Simulation summary

Q: What does r²SCAN give for W₅NiIr₆ (space group Immm)?
A: The absorption cross section per unit volume of a small sphere in water from 400 to 700 nm is 8.7 μm²/μm³ and the absorption cross section per unit volume of a small sphere in water from 700 to 1350 nm is 2.9 μm²/μm³.

Q: What does r²SCAN give for Zr₈Bi₂S (space group C2/m)?
A: The absorption cross section per unit volume of a small sphere in water from 400 to 700 nm is 14 μm²/μm³ and the absorption cross section per unit volume of a small sphere in water from 700 to 1350 nm is 5.1 μm²/μm³.